With PBEsol, we obtain for NaTaO<sub>3</sub> (sodium tantalum oxide) (No. 161) an electronic permittivity of 5.15, a lowest optical vibration at Γ of 67 cm⁻¹, a highest vibration at Γ, with the longitudinal shift of 938 cm⁻¹ and a mean frequency of the polar vibrations of 91 cm⁻¹. With r2SCAN, we obtain for elpasolite ScLiK<sub>2</sub>F<sub>6</sub> (No. 225) an electronic permittivity of 2.15, a lowest optical vibration at Γ of 62 cm⁻¹, a highest vibration at Γ, with the longitudinal shift of 576 cm⁻¹ and a mean frequency of the polar vibrations of 164 cm⁻¹. Calculations on Ti<sub>3</sub>Rb<sub>2</sub>O<sub>7</sub> (No. 166) with PBEsol yield an electronic permittivity of 4.23, a lowest optical vibration at Γ of 12 cm⁻¹, a highest vibration at Γ, with the longitudinal shift of 925 cm⁻¹ and a width of negative permittivity between 770 and 1250 cm⁻¹ of 92 cm⁻¹. With r2SCAN, we obtain for zircon-type scandium vanadate an electronic permittivity of 4.66, a lowest optical vibration at Γ of 104 cm⁻¹ and a highest vibration at Γ, with the longitudinal shift of 975 cm⁻¹. Calculations on TaCoSr<sub>4</sub>O<sub>8</sub> (No. 65) with r2SCAN yield an electronic permittivity of 4.58, a lowest optical vibration of 104 cm⁻¹, a highest vibration at Γ, with the longitudinal shift of 860 cm⁻¹, a largest principal refractive index of 2.16 and a largest principal Born charge of Ta of 7.71 e. With r2SCAN, we obtain for CdK<sub>6</sub>Te<sub>4</sub> (No. 186) an electronic permittivity of 3.95. Calculations on HgTiO<sub>3</sub> (mercury titanate) (No. 12) with r2SCAN yield an electronic permittivity of 5.73. Calculations on ZnNaRbTe<sub>2</sub> (No. 12) with r2SCAN yield an electronic permittivity of 4.28. With r2SCAN, we obtain for Na5AsS4F2 (Amm2) an electronic permittivity of 3.27, a lowest optical vibration at Γ of 82 cm⁻¹, a highest vibration at Γ, with the longitudinal shift of 434 cm⁻¹ and a mean frequency of the polar vibrations of 143 cm⁻¹. With r2SCAN, we obtain for SnPb<sub>2</sub>Br<sub>6</sub> (No. 12) an electronic permittivity of 5.48. With r2SCAN, we obtain for ZrCl<sub>4</sub> (zirconium(IV) chloride) (No. 141) an electronic permittivity of 4.60. With r2SCAN, we obtain for NaUTeO6 (C2/m) an electronic permittivity of 4.99, a lowest optical vibration of -168 cm⁻¹ and a highest vibration at Γ, with the longitudinal shift of 774 cm⁻¹.